{"compound": "substrate-free HfO2 film with a thickness of 6 cation layers, cut parallel to the (001) plane of the polar Pca21 crystal", "system": "[001] polar axis, two-sided HF adsorption, 1 per side per 26 Å² cell, sides defined by the as-cut polarization", "method": "HSE06 on r²SCAN+rVV10 geometries", "remark": "not checked against measurements; the film left that phase as it relaxed, and what it became depends on the search; sensitive to the arrangement of H; the k-mesh can miss a band edge", "ionisation energy (polarization's negative face) [eV]": 8.51, "electron affinity (polarization's negative face) [eV]": 2.72}
{"compound": "β-gallium oxide", "space_group": "C2/m", "system": "Fe-for-Ga substitution complexed with a Li-for-Ga substitution, charge -1, spin 2, on the Ga site with 4 O at a mean 1.84 Å and the Ga site with 6 O at a mean 2.00 Å, about C1 symmetry, nucleus: Li with 4 O at 1.83 to 2.09 Å, part of the defect, 3.4 Å from the atom with the most spin", "method": "r²SCAN on HSE06 geometries", "isotropic ⁷Li hyperfine coupling a [MHz]": 0.22, "axial ⁷Li hyperfine coupling b (A∥ = a + 2b) [MHz]": 0.86, "quadrupole coupling eQVzz/h of ⁷Li [MHz]": -0.16, "net spin on the atom (in its Voronoi cell) [electrons]": 0.004}
{"compound": "Zr(C2H4)CpCl2 adsorbed on Al-terminated D023-ZrAl3(110)", "method": "rev-vdW-DF2", "shortest bond from adsorbate Zr to surface Al [Å]": 2.95, "shortest bond from adsorbate Zr to surface Zr [Å]": 3.30, "shortest bond from adsorbate C to surface Al [Å]": 2.03, "shortest bond from adsorbate Cl to surface Al [Å]": 2.34, "longest Zr-C bond length within the adsorbate [Å]": 2.71, "longest C-C bond length within the adsorbate [Å]": 1.54}
{"compound": "GaN(0001), with three Cl for every four top Ga atoms", "system": "etch step *GaCl + HF(g) → *GaCl-F + H (on 1 N) (HF splitting its H-F bond), at a site where one Ga atom starts bonded to N at 1.94, N at 1.95, N at 1.97, Cl at 2.17 Å, 1.05 nm² cell", "method": "r²SCAN+rVV10", "remark": "not checked against measurements; the polar slab has an unscreened field", "adsorption energy before reaction (negative if bound) [eV]": -0.53, "reaction energy (from the separated reactants to the product) [eV]": 0.37}
{"compound": "Pb-doped 4H-SiC (P6₃mc, 1.3×10²¹ cm⁻³, 2.78% of C sites substituted)", "system": "ordered array of neutral impurities on hexagonal (h) sites, 4 nearest-neighbor Si, pure host's r2SCAN lattice, local symmetry 3m, spin-orbit coupling neglected", "method": "TASK on r²SCAN geometries", "remark": "not checked against measurements; another form is close in energy, and other methods may prefer it", "theoretical mean energy of the second-lowest impurity band in the gap (above the valence band edge) [eV]": 1.14, "theoretical bottom of the second-lowest impurity band in the gap (above the valence band edge) [eV]": 0.90, "theoretical top of the second-lowest impurity band in the gap (above the valence band edge) [eV]": 1.89, "filling of the second-lowest impurity band in the gap [%]": 100, "share on Pb of the second-lowest impurity band in the gap [%]": 33, "share on Pb's neighbors of the second-lowest impurity band in the gap [%]": 21}
{"compound": "bare Mo(110) surface", "system": "C atom (bonded to 3 H and C; one of 2 alike) of intact adsorbed SiH3(NEt2), 0.89 nm⁻² coverage", "method": "r²SCAN ΔSCF on r²SCAN+rVV10 geometries", "remark": "not checked against measurements; at best metastable, as a reacted form is lower; the hole is probably overscreened in this small cell; a charge-transfer final state, so the main line may lie higher", "core-level C 1s binding-energy shift (relative to C bonded to 3 H and C in gaseous SiH3(NEt2), after adding the adsorbate-free surface's work function) [eV]": -0.55, "final-state (screening) part of the C 1s shift (relative to C bonded to 3 H and C in gaseous SiH3(NEt2), after adding the adsorbate-free surface's work function) [eV]": -1.59}
{"compound": "oxidative attack of peracetic acid on the Si–Ge bond of Si(OH)F2–GeH3 (a cluster mimicking SiGe) in aqueous medium", "system": "explicit solvation by 3 extra waters, 1 molar etchant, oxidation in more than one elementary step", "method": "ωB97M-V/C-PCM//B3LYP-D4", "remark": "this method missed its lab check; the change with temperature is unreliable; ωB97M-V's barriers for Ge and SiGe are far above those from measured etch rates", "log10 of the Eyring rate per bond in s⁻¹ (80 °C, 1 mol/L of etchant)": 0.7}
{"compound": "bilayer of MoSiGeN4 (N-Ge-N-Mo-N-Si-N from the bottom) on MoSi2N4 sliding from AbBcBbA BcCaCcB to AbBcBbA CaAbAaC stacking", "system": "stacking listed bottom to top, anions in uppercase, layers strained to a common in-plane lattice constant", "method": "DFT-LDA", "remark": "not checked against measurements", "peak interlayer shear stress (out of AbBcBbA BcCaCcB stacking) [MPa]": 530}
{"compound": "Ge(110), with one H on each top Ge atom", "system": "etch step (*Ge)(*GeH)Ge(OH)2 + H2O(g) → (*GeH)Ge(OH)3 + *GeH (H2O breaking the Ge-Ge back bond; once the site has reacted with 1 H2O), 1.36 nm² cell", "method": "r²SCAN+rVV10", "remark": "this method missed its lab check on barriers", "activation barrier (from the adsorbed state) [eV]": 1.07, "transition-state energy (relative to the separated reactants) [eV]": 0.59, "reverse barrier [eV]": 0.98}
{"compound": "solid Sm(diglyme)(hfac)3", "system": "molecular solid, space group P21/c, 4 f.u. per primitive cell, ordered approximation to the disordered crystal", "method": "rev-vdW-DF2", "mean Sm-O bond length [Å]": 2.464, "shortest intermolecular C-H contact [Å]": 2.70, "shortest intermolecular F-H contact [Å]": 2.43, "shortest intermolecular F-C contact [Å]": 3.07}
{"compound": "sapphire (alumina)", "system": "Ga-for-Al substitution complexed with an Y-for-Al substitution, most stable geometry for each charge state", "method": "HSE06 hybrid DFT", "remark": "not checked against measurements", "relaxation volume (charge 0) [Å³]": 16.2, "slope of the formation energy with tensile biaxial strain in the (001) plane (charge 0) [meV/%]": -515, "slope of the formation energy with tensile strain under uniaxial stress along [100] (charge 0) [meV/%]": -180}
{"compound": "a-In–Ga–Zn–O with cation ratio In:Ga:Zn = 1:3:6", "system": "O atom (bonded to 1 In and 3 Zn; 2.76 Å from the defect) at an O vacancy holding one H (charge -1; as H on metal; the missing O was bonded to 1 Ga and 3 Zn; nearest metals Zn at 1.9 Å, Zn at 2.0 Å, Ga at 2.1 Å, Zn at 2.7 Å and Ga at 2.8 Å)", "method": "r2SCAN meta-GGA", "remark": "not checked against measurements; a learned potential made the glass; metals trap two of the electrons, and in HSE06 such forms are almost never as stable as charge +1; without the cell's charged background, about 0.2 eV higher per unit of positive charge; with the core hole its sign may differ", "initial-state O 1s binding-energy shift (relative to its element's mean in the defect-free film) [eV]": 0.55, "initial-state O 1s binding-energy shift (relative to the same atom without the defect) [eV]": 0.24}
{"compound": "isolated Ag atom dissolved in a-SiO2 (OH:Si = 1:6)", "system": "charge state +1, EF at midgap, averaged over the lowest-energy site of each cell", "method": "r2SCAN meta-GGA", "remark": "not checked against measurements; the glass is a bond-switching model", "solution energy (against bulk Ag) [eV]": 1.29, "solution energy (against a free Ag atom) [eV]": -1.59}
{"compound": "Cu substituting for W at the coincidence interface of tetragonal WSi2(110) with N-terminated TiN(111)", "system": "most stable site, one solute atom per 0.71 nm², matched at 4:9 surface cells, rotated by 0.2°, TiN strained by 1.2% and 0.4%", "method": "r2SCAN meta-GGA", "remark": "an idealized interface, with no sites tried inside the TiN", "shortest Cu-N distance from the solute [Å]": 2.05, "shortest Cu-Si distance from the solute [Å]": 2.27, "shortest Cu-W distance from the solute [Å]": 2.63, "Bader charge of the Cu solute [e]": 0.07, "Voronoi volume of the Cu solute [Å³]": 13.1}
{"compound": "α-cristobalite SiO2(101) surface with 4.9 single silanol groups per nm²", "system": "band of the B-O stretch of O bonded to B and Si (one mode per cell) at the reacting site after the step O-H* + BCl3 → O-BCl2* + HCl, 1.6 nm² supercell", "method": "DFT (PBEsol)", "remark": "not checked against measurements; the product may have lower forms", "infrared intensity (per cell, field normal to the surface) [km/mol]": 390}
{"compound": "V-substituted β-Ga2O3 (C2/m, V on Ga sites, V/(V+Ga) = 4.17 at.%, 1.6×10²¹ cm⁻³)", "system": "neutral dopant in a periodic supercell, site coordinated by 6 O, undoped r2SCAN lattice parameters, Cs site symmetry, without SOC", "method": "TASK on r²SCAN geometries", "remark": "not checked against measurements; other states lie between the host-like edges", "theoretical change in the band gap on doping (between the host-like band edges) [eV]": 0.131}
{"compound": "reaction W((CH3)3CN)2(N(CH3)2)2* → W(CH3C(CH2)(CH3)N)((CH3)3CN)(N(CH3)2)2* + H* on Si-terminated tetragonal WSi2(112)", "method": "harmonic transition-state theory on optB88-vdW//rev-vdW-DF2", "remark": "the same calculation in rev-vdW-DF2 missed its lab check on barriers", "log10 of the forward rate constant in s⁻¹ (200 °C)": -4.9, "log10 of the forward rate constant in s⁻¹ (300 °C)": -1.8, "log10 of the forward rate constant in s⁻¹ (400 °C)": 0.4, "log10 of the backward rate constant in s⁻¹ (300 °C, per site at unit coverages)": -6.8, "log10 of the reaction probability per collision from the gas (300 °C)": 0.0}
{"compound": "Ta3N5 in the amorphous state", "system": "reaction Ta-N + HCl → Ta-Cl + H-N of one molecule with one Ta-N bond, one scissile bond of 1.94 Å chosen for a low-energy product, 5 N around the attacked Ta, 3 Ta around the leaving N at 100° and 102° to the scissile bond", "method": "r²SCAN+rVV10", "remark": "this method missed its lab check on reaction energies; a learned potential made the glass; other bonds change too; the search is unsure in glasses with a metal; the molecule falls apart with no barrier; the attacked bond doesn't fully break", "free energy of reaction (each gas at 1 bar, 25 °C) [eV]": -0.55, "free energy of reaction (each gas at 1 bar, 400 °C) [eV]": 0.06, "free energy of reaction (each gas at 1 bar, 900 °C) [eV]": 0.83}
{"compound": "aqueous conversion of [Mn(C2H3O2)(OH)(H2O)4] (octahedral, sextet, ligand bound by 1 carboxyl O) to [Mn(C2H3O2)(OH)(H2O)3] (trigonal bipyramidal, sextet, ligand bound by 1 carboxyl O)", "system": "balanced by liquid water; ligand, in any protonation state: acetate", "method": "ωB97M-V/SMD//B3LYP-D4 with 12 explicit outer waters and a learned potential's vibrations", "remark": "not checked against measurements; unsure by about 10 kJ/mol", "standard Gibbs energy change at 25 °C [kJ/mol]": 29.0}
{"compound": "the reaction SiCl4* → SiCl3* + Cl* on Si-terminated NiSi2(111) precovered with 5.2 CH2CHCH2 per nm²", "system": "1.15 nm² cell", "method": "harmonic transition-state theory on r²SCAN+rVV10//rev-vdW-DF2", "remark": "the same calculation in rev-vdW-DF2 missed its lab check on clean surfaces' barriers; the layer has a lower arrangement that the search missed; the surface itself rearranges; the search may have missed a lower arrangement of the layer; the barrier may be too low, as DFT didn't follow the whole path; may be too fast, as any rise to the separated fragments isn't counted", "log10 of the reaction probability per collision from the gas (300 °C, if the layer doesn't block it)": -19.9}
{"compound": "W(110), with half a layer of O in threefold hollows (2×1)", "system": "band of the Hf-O stretch of O bonded to Hf and two W (mixed with the W-O stretch of O bonded to Hf and two W; one mode per cell) at the reacting site after the step HfCl4 → HfCl3* + Cl*, 1.1 nm² cell", "method": "r²SCAN+rVV10", "remark": "not checked against measurements; the product may have lower forms", "infrared intensity (per cell, field normal to the surface) [km/mol]": 37}
{"compound": "niobium disilicide", "space_group": "P6_222", "system": "Li dissolved, Δμi ≤ 0 and vacancy E_f ≥ 0 as the only bounds on the rich limits, no limits from other compounds", "method": "RPBE on r²SCAN geometries", "remark": "not checked against measurements", "equilibrium activation energy of diffusion as an interstitial, from its most stable site (Nb-rich) [eV]": 3.13, "equilibrium activation energy of diffusion as an interstitial, from its most stable site (Si-rich) [eV]": 2.62}
{"compound": "the transition state for diffusion of P into the TiN(100) surface", "system": "1.4 P atoms/nm², between its most stable site on the surface and that 2.15 to 4.3 Å deep", "method": "rev-vdW-DF2", "remark": "the saddle leads to a state with a displaced host atom", "largest displacement of a host atom [Å]": 0.82, "strain energy of the host lattice [eV]": 5.54}
{"compound": "monoclinic zirconia", "space_group": "P2_1/c", "system": "Cl-for-O substitution complexed with the F interstitial, charge +1, spin 1/2, on the O site with 3 Zr at a mean 2.09 Å, about C1 symmetry, nucleus: O with 4 Zr at 2.17 to 2.26 Å, 2.66 Å from the atom with the most spin", "method": "PBEsol on HSE06 geometries", "remark": "this charge is never the stable one", "isotropic ¹⁷O hyperfine coupling a [MHz]": -6.90, "axial ¹⁷O hyperfine coupling b (A∥ = a + 2b) [MHz]": -4.73, "quadrupole coupling eQVzz/h of ¹⁷O [MHz]": -0.80, "net spin on the atom (in its Voronoi cell) [electrons]": 0.029}
{"compound": "one O atom on a suspended h-BN monolayer with a N-centred tetravacancy (the N and its three nearest neighbours removed)", "method": "HSE06-D3(BJ) on r²SCAN+rVV10 geometries", "remark": "barely checked against measurements; bonds of the sheet break open", "energy relative to ½ O2 (at its deepest site) [eV]": -2.20, "energy relative to an adatom on the pristine sheet (at its deepest site) [eV]": -3.49}
{"compound": "NH2/NH-terminated a-Si3N4 (4.3 NH2 nm⁻², 4.3 NH nm⁻²)", "system": "etch step (*N)3Si(NH2) + HCl(g) → (*N)3SiCl + NH3(g) (HCl replacing NH2), initial d(Si-N) = 1.72, 1.75, 1.77, 1.77 Å at the reacting Si, 1.72 Å bond broken, cell area 1.16 nm²", "method": "transition-state theory on HSE06-D3(BJ)//r²SCAN+rVV10 with a CCSD(T) cluster correction", "remark": "r2SCAN+rVV10 missed its lab check on barriers; a higher saddle may lie on the way; its edge-sharing tetrahedra may be unusually reactive; one patch of a glass that a learned potential made; one site of one small amorphous model; the saddle covers only a later part of the step; the surface is metastable, as it has a lower form", "log10 of the rate of crossing the barrier in s⁻¹ (from the gas at 1 Torr, per free site, 250 °C)": -5.1, "log10 of the rate of crossing the barrier in s⁻¹ (from the gas at 1 Torr, per free site, 600 °C)": -1.9, "log10 of the rate constant of crossing the barrier in s⁻¹ (from the adsorbed state, 25 °C)": -18.2, "log10 of the rate constant of crossing the barrier in s⁻¹ (from the adsorbed state, 250 °C)": -4.6, "log10 of the rate constant of crossing the barrier in s⁻¹ (from the adsorbed state, 600 °C)": 2.6}
{"compound": "amorphous In-Ga-Zn oxide (In:Ga:Zn = 2:1:3)", "system": "O atom (bonded to 3 In and 1 Zn; 2.71 Å from the defect) at an O vacancy holding one H (charge -1; as H on metal; the missing O was bonded to 2 In and 2 Zn; nearest metals Zn at 1.5 Å, In at 1.7 Å, Zn at 2.1 Å, In at 2.5 Å and In at 3.5 Å)", "method": "HSE06 on r²SCAN geometries", "remark": "such values missed their lab check; a learned potential made the glass; it may ionize in a larger cell; metals trap two of the electrons, and in HSE06 such forms are almost never as stable as charge +1", "quadrupole coupling C_Q of ¹⁷O [MHz]": 0.52}
{"compound": "tetragonal rutile tin dioxide", "system": "Cu-for-Sn substitution, charge 0, spin 3/2, about C2v symmetry, nucleus: O with 1 Cu at 2.01 Å and 2 Sn at 2.05 Å, 2.01 Å from the atom with the most spin, mean of 4 alike", "method": "r²SCAN on HSE06 geometries", "remark": "the ground state is unsure; in a test radical the isotropic part was over 25% off the all-electron value", "isotropic ¹⁷O hyperfine coupling a [MHz]": -22.8, "axial ¹⁷O hyperfine coupling b (A∥ = a + 2b) [MHz]": -7.35}
{"compound": "amorphous In-Ga-Zn oxide (In:Ga:Zn = 3:2:1)", "system": "O atom (neighbours In at 2.04 Å (which has 5 O), In at 2.07 Å (5 O), In at 2.28 Å (7 O); 3.88 Å from the defect) at an O vacancy with one H 2.9 Å away (charge -1; as H on metal; the missing O was bonded to 1 In, 1 Ga and 2 Zn; the metals nearest to the vacant site are Ga at 1.7 Å, In at 1.9 Å, Zn at 2.2 Å, Zn at 2.3 Å and In at 3.6 Å)", "method": "r2SCAN meta-GGA", "remark": "such values missed their lab check; a learned potential made the glass; it may ionize in a larger cell; metals trap two of the electrons, and in HSE06 such forms are almost never as stable as charge +1", "quadrupole coupling C_Q of ¹⁷O [MHz]": 5.78, "field-gradient asymmetry η": 0.42}
{"compound": "diamond cubic Si", "space_group": "Fd-3m", "system": "Se on Si's site next to interstitial Ni, charge +1, spin 1/2, about Cs symmetry, nucleus: Se with 1 Ni at 2.43 Å and 4 Si at 2.46 to 2.68 Å, part of the defect, 2.49 Å from the atom with the most spin", "method": "PBEsol on HSE06 geometries", "remark": "probably depends on the cell's size; the isotropic part lacks core polarization; in a test radical the isotropic part was over 25% off the all-electron value", "isotropic ⁷⁷Se hyperfine coupling a [MHz]": 1398, "axial ⁷⁷Se hyperfine coupling b (A∥ = a + 2b) [MHz]": -4.48}
{"compound": "A-lanthanum oxide", "system": "Zr-for-La substitution complexed with the H interstitial, charge +2, C1 symmetry, local vibrational mode: the 3rd highest of 3 found about its light atoms, a bend or wag of H across its bond to O", "method": "r2SCAN meta-GGA", "remark": "the structure may be metastable in r2SCAN; further local modes may be missing", "harmonic wavenumber [cm-1]": 905, "harmonic wavenumber (D in place of the defect's H) [cm-1]": 655}
{"compound": "heterobilayer with HfS2 on top of polar CuBiP2S6", "system": "√3×√3 on 1×1, 30° twist, polar layer lattice-matched by strain, its polarization P directed toward HfS2, contact at its Cu-side surface", "method": "optB86b-vdW", "remark": "not checked against measurements", "valence band maximum relative to the vacuum above [eV]": -6.054, "conduction band minimum relative to the vacuum above [eV]": -5.315}